Q: What does HSE06 on r2SCAN geometries give for an O atom (bonded to 1 In, 2 Ga and 1 Zn; 3.36 Å from the defect) at an O vacancy holding one H (charge +1; as H on metal; the missing O was bonded to 1 In, 1 Ga and 2 Zn; nearest metals Ga at 2.0 Å, Zn at 2.2 Å, Zn at 2.4 Å, In at 3.0 Å and Ga at 3.1 Å) in amorphous InGaZnO4 (remark: such values missed their lab check; a learned potential made the glass; the sign means little, as η is near 1)?
A: The C_Q(¹⁷O) is 2.06 MHz.